Computed values

Task: estimate the HSE06 ΔSCF on r²SCAN+rVV10 geometries result for a surface Al atom (bonded to 3 O, and to C of the adsorbate; 0.7 Å above the adsorbate-free surface's top heavy atom) beside reacted SiMe3(OH) (split into C2H7OSi (on Al and O) and CH3 (on Al)) on clean α-Al₂O₃(0001) (0.73 nm⁻² coverage) (remark: its lab check passed, but had no case like this; other products may be lower).
Answer: XPS chemical shift of Al 2p3/2 from the substrate component -0.64 eV